First-principles data

Crystal & Space group & Theory & Shortest N–H distance [Å] & Shortest C–N distance [Å] & Shortest Co–C distance [Å] & Shortest Co–N distance [Å] \\
\hline
Co(NH3)3(CN)3 & R-3, #148 & r²SCAN+rVV10 & 1.02 & 1.16 & 1.87 & 1.96 \\